Calculated properties

[GW (G₀W₀@PBEsol)] orthorhombic Zr₂PbSrO₆ (Pmm2), (010) plane strained biaxially by -0.8%: computed lowest direct bandgap = 4.446 eV
[DFT-PBE] orthorhombic Co₃Fe₄Mn (Cmm2), +1.5% (001) biaxial strain, out-of-plane dimension fixed: DOS within ~0.2 eV of E_F = 0.994 states/eV per atom, DOS spin polarization near E_F = -11.60 %, maximum site-projected spin moment = 2.640 μ_B, average in-plane stress (σ_xx + σ_yy)/2 (tensile > 0) = 5.963 GPa
[DFT-PBE] PdPtGe2 (Pmm2), on the lattice of PdNiGe2: DOS at the Fermi level = 0.147 states/eV per atom
[DFT-PBE] trigonal ordered AlP₀.₅As₀.₅ (P3m1), (0001) plane strained biaxially by +3%: E(ε) − E(0) = 19.82 meV atom⁻¹, average in-plane stress (σ_xx + σ_yy)/2 (tensile > 0) = 4.599 GPa
[DFT-PBEsol] anti-Ruddlesden–Popper Ca₄As₂O, -1% strain applied along the [001] axis: atomic volume = 22.0 Å3/atom
[DFT-PBEsol] triclinic Ta₄AgLuO₁₂ (P1̄): ΔE_f = -2.75 eV per atom
[DFT (LDA)] orthorhombic PbTiCSn (Pmm2), at 2 GPa (remark: doubtful): mean carrier speed at the Fermi energy = 4.061 10⁵ m/s
[GW (G₀W₀@LDA)] tetragonal Be₂Li₂GeS (P4mm): computed band gap = 0.95 eV
[PET-MAD-S 1.6+D3(BJ) (machine-learned potential)] trigonal ordered AlSe₀.₇₅S₀.₂₅ (P3m1): incompressibility = 31 GPa
[DFT-r2SCAN] monoclinic NbTa₅N₃ (Cm), (001) plane strained biaxially by -1%: DOS within ~0.2 eV of E_F = 0.330 states/eV per atom, E(ε) − E(0) = 4.270 meV atom⁻¹, average in-plane stress (σ_xx + σ_yy)/2 (tensile > 0) = -4.939 GPa
[DFT-r2SCAN] cubic CuPt (Pm3̄m), at 12 GPa: cell parameter a = 2.946 Å, calculated density = 16.80 g/cm^3, average distance from each atom to its closest neighbor = 2.551 Å, minimum Pt–neighbor distance d_min = 2.551 Å; vs lab value: CuPt (hongshiite, R-3m) at ambient pressure: density 15.75 g/cm³
[PET-MAD-S 1.6 (machine-learned potential)] rhombohedral VNb₃TaN₅ (R3m): atomic volume = 10.4 Å3/atom
[DFT-r2SCAN] tetragonal Al₈Mn₄Zr (I4/mmm), at 2 GPa: relative volume variation = -1.227 %
[r2SCAN+rVV10] tetragonal NiPtHf₂Ge₂ (P4̄m2): m_h* (harmonic average over directions) = 0.399 m0
[DFT-PBE] CsAgCl2 (Cmcm): electron band mass = 0.40 m0
[MACE-MPA-0 (machine-learned potential)] trigonal Hg₄S₂SeTe (P3m1), P3m1 chemical order, 30% hetero-pairs: E − E(P3m1 order, 40% unlike pairs) = 1.625 meV atom⁻¹